DFT results

Crystal  Symmetry  Theory  Mean atomic volume [Å³/atom]
Co2Pt2Al  C2/m  EAM (force field)  13.4